Calculated properties

Formula	Symmetry	Case	Theory	Surface energy γ relative to the bulk crystal and gas-phase H2 [J/m^2]
Ge	Ia-3, #206	(110) surface plane, 9.8 Å film, hydrogen-capped	MACE-MPA-0 (machine-learned potential)	0.233